Within r2SCAN ΔSCF on r2SCAN+rVV10 geometries, an N atom (in C10H24N3W; bonded to 2 C and W, and to Ti of the surface) of the adsorbed product of the step W(NtBu)2(NMe2)2 → W(NtBu)2(NMe2)* + NMe2* on bare TiN(100) (coverage 0.86 per nm²) (remark: its lab check passed, but had no case like this; the product may have lower forms) is found to have a N 1s BE (vs. E<sub>F</sub>, one-point calibration to experiment) of 399.22 eV, a XPS chemical shift of N 1s from the substrate component of 2.00 eV, a N 1s initial-state shift vs. the substrate line of 1.06 eV and a final-state relaxation term in BE(N 1s) − BE(substrate N 1s) of 0.94 eV. Within PBEsol ΔSCF on r2SCAN+rVV10 geometries, a surface N atom (bonded to 3 Si; 2.0 Å below the adsorbate-free surface's top heavy atom) beside reacted aniline (split into C6H6N (on Si) and H (on N)) on pristine β-Si<sub>3</sub>N<sub>4</sub>(10-10) (coverage 0.76 per nm²) (remark: its lab check passed, but had no case like this; other products may be lower) is found to have a binding energy E<sub>b</sub> of the nitrogen 1s level with respect to the vacuum level of the surface without adsorbates (calibrated to one measured line) of 403.00 eV and a XPS chemical shift of N 1s from the substrate component of -0.66 eV.